Simulation summary

formula	case	method	remark	result
Si–Si bond scission in Si(SiH3)2F-SiH3 (Si cluster model) by aqueous F⁻ in the presence of NH4⁺	3 further explicit waters, etchant at 1 mol/L, its parts already together, associative path	r²SCAN-D4/SMD//B3LYP-D4	this method missed its lab check; no saddle was found, so a constrained structure stands in for it	Gibbs free energy of TS2 (Si–Si bond cleavage) relative to the separated reactants at 25 °C 78.1 kJ/mol
aqueous cleavage of the Ti-O bond of Ti(OH)3-OTi(OH)3 (a cluster model of TiO2) by oxalic acid	3 further explicit waters, etchant at 1 mol/L, a path on which the metal first binds the new group	ωB97M-V/C-PCM//B3LYP-D4	this method missed its lab check; no saddle was found, so a constrained structure stands in for it; includes the metal's uptake of water; the metal may hold too few waters; forms with a further bridge, which can be much lower, were left out	free energy of the second transition state (formation of the Ti–O bond) relative to the isolated reactants at 25 °C -0.8 kJ/mol
Si-Ge cleavage by aqueous HF/HCl in a Si(GeH3)(OH)2-GeH3 cluster representing SiGe	3 further explicit waters, etchant at 1 mol/L, its parts already together, associative path	ωB97M-V/SMD//B3LYP-D4	this method missed its lab check; in ωB97M-V/SMD it lies below a neighboring minimum, so is no barrier from that side	G_rel of the 2nd TS (2 H transfers, T = 25 °C, zero at isolated reactants) 56.7 kJ/mol; Gibbs free energy change at 25 °C from the separated reactants to transition state 4 (in which 2 H transfers occur) 54.2 kJ/mol
the aqueous cleavage of the Si-O bond of Si(CH=CH2)(CH3)2-OSiH3 (a cluster model of a silylated oxide or low-k film) by water (helped by H3PO4)	3 further explicit waters, etchant at 1 mol/L, associative path	LC-ωPBE-D3(BJ)/SMD//B3LYP-D4	this method missed its lab check; in ωB97M-V/SMD it lies below a neighboring minimum, so is no barrier from that side	G(TS2) − ΣG(isolated reactants) for Si–O bond breaking with 2 H transfers at 25 °C 97.3 kJ/mol
aqueous oxidation of the Si(OH)-Si back bond at a corner site of an H-capped Si10 cluster modelling silicon (111), by H2O2 with NH3	3 further explicit waters, etchant at 1 mol/L, its parts already together, multistep oxidation	ωB97M-V/SMD//B3LYP-D4	this method missed its lab check; no saddle was found, so a constrained structure stands in for it; in ωB97M-V/SMD it lies below a neighboring minimum, so is no barrier from that side	Gibbs free energy of TS2 (Si–Si bond cleavage) relative to the separated reactants at 25 °C 51.7 kJ/mol
aqueous oxidation of the Si-P bond of SiH2(OH)-PH2 (a cluster model of phosphorus-doped silicon) by H2O2	3 further explicit waters, etchant at 1 mol/L, multistep oxidation	ωB97M-V/SMD//B3LYP-D4	this method missed its lab check; in ωB97M-V/SMD it lies below a neighboring minimum, so is no barrier from that side	G_rel of the 2nd TS (2 H transfers, T = 25 °C, zero at isolated reactants) 77.4 kJ/mol
Mo–N bond cleavage in MoO2(OH)-NHMoO2OH (a cluster model of an oxidized molybdenum nitride surface) by H3PO4 in aqueous solution	3 further explicit waters, etchant at 1 mol/L, a path on which the metal first binds the new group	PBE0-D3(BJ)/SMD//B3LYP-D4	this method missed its lab check; in ωB97M-V/SMD it lies below a neighboring minimum, so is no barrier from that side; includes the metal's uptake of water; the metal may hold too few waters; forms with a further bridge, which can be much lower, were left out	Gibbs free energy of the second transition state (H transfer) relative to the separated reactants at 25 °C -17.0 kJ/mol
wet-etch step in which aqueous HF2⁻ breaks the Si-O bond of the SiO2 cluster model Si(OH)2F-OSiH3	2 further explicit waters, etchant at 1 mol/L, associative path	LC-ωPBE-D3(BJ)/SMD//B3LYP-D4	this method missed its lab check; in ωB97M-V/SMD it lies below a neighboring minimum, so is no barrier from that side; the vibrations don't confirm a saddle	Gibbs free energy of the second transition state (H transfer) relative to the separated reactants at 25 °C 27.4 kJ/mol
the aqueous cleavage of the In-As bond of In(OH)2(H2O)-AsH2 (a cluster model of InAs) by water	no further explicit waters, etchant at 1 mol/L, hydrolysis	r²SCAN-D4/SMD//B3LYP-D4	this method missed its lab check; in ωB97M-V/SMD it lies below a neighboring minimum, so is no barrier from that side; includes the metal's uptake of water; the metal may hold too few waters	ΔG‡(TS2) with respect to the separated reactants for In–As bond scission at 25 °C 65.2 kJ/mol
HF-induced splitting of SiH2(GeH3)-OH (SiGe model cluster) at its Si–O bond with H3O⁺ as co-reactant under aqueous conditions	3 further explicit waters, etchant at 1 mol/L, its parts already together, associative path	ωB97M-V/SMD//B3LYP-D4	this method missed its lab check; no saddle was found, so a constrained structure stands in for it	ΔG‡(TS2) with respect to the separated reactants for Si–O bond scission at 25 °C 9.3 kJ/mol
the aqueous cleavage of the Si-O bond of Si(OH)3-OSi(OH)2F (a cluster model of SiO2) by water	3 further explicit waters, in pure water, associative path	ωB97M-V/C-PCM//B3LYP-D4	this method missed its lab check; in ωB97M-V/SMD it lies below a neighboring minimum, so is no barrier from that side	Gibbs free energy of the second transition state (H transfer) relative to the separated reactants at 25 °C 73.1 kJ/mol; Gibbs free energy change from the isolated reactants to the third transition state (coupled Si-O cleavage and H transfer) at 25 °C 76.2 kJ/mol
aqueous cleavage of the Ge-Ge bond of GeH3-GeH3 (a cluster model of germanium) by OH⁻ with N(CH3)4⁺	3 further explicit waters, etchant at 1 mol/L, its parts already together, direct path with no adduct	ωB97M-V/C-PCM//B3LYP-D4	this method missed its lab check; a structure keeps a stray imaginary mode	Gibbs free energy of the second transition state (H transfer) relative to the separated reactants at 25 °C 89.5 kJ/mol